First-principles data

Within HSE06, Ge on Si's site near the interface of SiO2 on Si0.75Ge0.25(110) strained to Si (0.6 Å into the amorphous SiO2 from interface 1, at a site bonded to 4 O) (remark: one site in one model) is found to have a total spin moment in charge state 0 of 0.00 μ_B, a distance from the Ge atom to its nearest bonded neighbor, O, in the 0 charge state of 1.743 Å and a partial charge of the germanium atom from intrinsic atomic orbitals, charge state 0 of 1.23 e.